formula & theory & remark & thermochemical threshold at 0 K [eV] \\
\hline
the gas-phase dissociative electron attachment e⁻ + MoOCl(NH2) → MoOCl + NH2⁻ & CCSD(T)//ωB97X-D3(BJ) & not checked against measurements; some of this molecule's thresholds have a large triples correction; a ground state's spin is unsure & 2.96 \\